Calculated properties

Formula; Case; Method; Mixing energy relative to isostructural ZrSnS₂Se₂ and ZrSnS₂Te₂ sheets [meV/atom]
SnZrS₂TeSe; 2D sheet; PET-OMat-S (machine-learned potential); 2.168
Sn₂Zr₂S₄Te₃Se; 2D sheet; PET-OMAD-S (machine-learned potential); -0.143